Simulation summary

According to r2SCAN meta-GGA, V_O defect in the interface region of a-HfO2 on a-In2O3 (a-In2O3 side, 6.5 Å from interface 2, site with 4 In nearest neighbors) (remark: one site in one model; one charge is only metastable; the glass itself may hold the carrier; not converged with the cell's size; a lower structure may be missing; the same calculation in HSE06 missed its lab check) has a Fermi level above the amorphous In2O3 VBM at which charge states +2 and +1 have equal formation energy of 2.06 eV and a Fermi level above the amorphous In2O3 VBM at which charge states +2 and 0 have equal formation energy of 1.64 eV.